Simulation summary

Within r2SCAN, N on S's site at the perfect screw dislocation in ZnS (F-43m) (Burgers vector 1/2⟨110⟩, line along ⟨110⟩, core structure: shuffle set, in the middle of a six-membered ring, one defect per 15.2 Å of line) is found to have a N nearest-neighbour distance at the dislocation core (q = -1) of 1.91 Å, a net atomic charge of N at the dislocation core from Löwdin population analysis, charge state -1 of -1.66 e, a lowest-energy site to core center distance (q = -1) of 2.8 Å and an excess Voronoi volume, in the undecorated dislocation core, of the lowest-energy site for defect charge -1 of 1.0 %.